Calculated properties

Q: What does B3LYP give for SrGe2I6 [C2/m] (+2% equibiaxial strain in (001), other strain components zero)?
A: The theoretical band gap Eg is 3.3 eV.

Task: estimate the EAM (force field) result for Pd2Pb [P63/mmc].
Answer: C11 61.25 GPa, C12 178.2 GPa, C13 60.10 GPa, C33 174.0 GPa and C44 4.12 GPa

Task: estimate the PBEsol result for ordered Sb0.5P0.5As2Al2 [Imm2].
Answer: lowest zone-center optical phonon frequency (negative if imaginary) -36.63 cm^-1

Task: estimate the mBEEF result for C28H32CdO9 [C2] (at 3 GPa).
Answer: electron band mass 2.75 m0